crystal; symmetry; case; theory; remark; isotropic ⁹¹Zr hyperfine coupling a [MHz]
ordered Hf0.5Zr0.5O2; Pc; La_Hf, polar orthorhombic phase, Hf and Zr in alternate (001) planes, charge +1, spin 1, about C1 symmetry, nucleus: Zr with 7 O at 2.03 to 2.28 Å, 7.62 Å from the atom with the most spin; r2SCAN on HSE06 geometries; "a lower, rearranged state exists; the defect's images may have set the spin's place; the isotropic part is numerically unsure by about 3 MHz; the isotropic part lacks core polarization; in a test radical the isotropic part was over 25% off the all-electron value"; -5.92
m-ZrO2; -; C_O, charge -1, spin 1/2, on the O site with 4 Zr at a mean 2.21 Å, about C1 symmetry, nucleus: Zr with 6 O at 2.10 to 2.25 Å and 1 C at 2.24 Å, 2.24 Å from the atom with the most spin; DFT-HSE06; "this charge is never the stable one; the isotropic part is numerically unsure by about 3 MHz; the isotropic part lacks core polarization"; 11.8